Computed values

r2SCAN+rVV10 predicts that a surface Hf atom (bonded to 6 O, and to N of the adsorbate; 1.9 Å below the adsorbate-free surface's top heavy atom) beside intact adsorbed aniline on hydroxylated (-111) surface of monoclinic HfO₂ with 2.3 terminal and 2.3 bridging OH groups per nm² (0.76 nm⁻² coverage) has a shortest Hf–O bond length of 2.03 Å, a largest bond length d(Hf–O) of 2.28 Å and a distance from surface Hf to the bonded N atom of the adsorbate of 2.41 Å.
r2SCAN+rVV10 predicts that a Hf atom (bonded to 4 O, and to 2 O of the surface) of intact adsorbed Hf(OMe)4 on α-cristobalite SiO2(101) with 4.9 single silanols per nm² (coverage 0.61 per nm²) has a shortest Hf–O bond length of 1.91 Å, a largest bond length d(Hf–O) of 2.06 Å, a length of the shortest bond from hafnium to surface oxygen of 2.37 Å, a longest Hf–O bond length to the surface of 2.46 Å and a height z (z = 0 at the top heavy atom of the adsorbate-free surface) of 1.6 Å.